{"compound": "a-SiO₂ with a surface OH coverage of 4.1 per nm²", "system": "reaction O-[C2H6ClSi]* + MoO2Cl2 → O-MoOCl2(O[C2H6ClSi])* at a full inhibitor layer of dichlorodimethylsilane (bound by SiMe2Cl2 + H* → SiC2H6Cl* + HCl; 2.8 per nm²), less one molecule per cell,, 1.45 nm² slab cell, gas phase at 10 Pa", "method": "transition-state theory on r²SCAN+rVV10", "remark": "not checked against measurements; an unconfirmed saddle; one patch of a glass that a learned potential made; the slab has a lower form; with estimated vibrations", "log10 of the prefactor of the reaction from the adsorbed state in s⁻¹ (400 °C)": 13.2, "log10 of the rate constant of the reaction from the adsorbed state in s⁻¹ (400 °C)": -1.5}
{"compound": "amorphous Si₃N₄, surface groups: 4.3 NH₂/nm² + 4.3 NH/nm²", "system": "reaction Mo(CO)6 → Mo(CO)5* + CO at a full inhibitor layer of pivalic acid (bound by tBuCOOH + NH2* → C5H9O2* + NH3; 3.4 per nm²), 1.16 nm² slab cell, gas phase at 10 Pa", "method": "transition-state theory on r²SCAN+rVV10", "remark": "not checked against measurements; from a constrained structure, not a true saddle; its edge-sharing tetrahedra may be unusually reactive; one patch of a glass that a learned potential made; the slab has a lower form; with estimated vibrations", "log10 of the prefactor of the reaction from the adsorbed state in s⁻¹ (250 °C)": 12.2, "log10 of the rate constant of the reaction from the adsorbed state in s⁻¹ (250 °C)": -44.1}
{"compound": "bare Ru(0001)", "system": "reaction [CH3O3S]* + Ru(EtCp)2 → EtCp* + [CH3O3S]Ru(EtCp)* (Ru(EtCp)2 = bis(ethylcyclopentadienyl)ruthenium) at a full inhibitor layer of methanesulfonic acid (bound by MeSO3H → CH3SO3* + ½ H2; 5.7 per nm²), 1.57 nm² cell, gas at 10 Pa", "method": "transition-state theory on r²SCAN+rVV10", "remark": "not checked against measurements; a surface atom is drawn up, over an unknown barrier; an inhibitor lifts off the surface, over an unknown barrier; from a constrained structure, not a true saddle; includes a rearrangement of the surface; with estimated vibrations", "log10 of the prefactor of the reaction from the adsorbed state in s⁻¹ (250 °C)": 12.8, "log10 of the rate constant of the reaction from the adsorbed state in s⁻¹ (250 °C)": -61.7}